According to r2SCAN+rVV10, the reaction [C6H4N3]* + Hf(NMe2)4 → NMe2* + [C6H4N3]Hf(NMe2)3* (Hf(NMe2)4 = tetrakis(dimethylamido)hafnium) at a full inhibitor layer of benzotriazole (bound by benzotriazole + OH* → C6H4N3* + H2O; 4.2 per nm²) on non-crystalline HfO2 with 6.7 surface OH groups per square nanometer (1.19 nm² cell) (remark: not checked against measurements; a product has no bond to the surface, and might desorb; one patch of a glass that a learned potential made) has a reaction energy from the separated reactants to the adsorbed products of -0.57 eV.